At the r2SCAN+U level, K2Fe2Cr3O9 in P-3m1 (element: K) shows an avg. E_bind of interstitial K of 1.86 eV/atom, an average K insertion potential vs. K metal of 1.86 V, a relative volume change on filling with potassium of 0.1 %, an E_hull of the K-filled phase (that phase excluded from the hull) of 16 meV/atom and a magnitude of the volume change per added K atom of 0.1 Å3.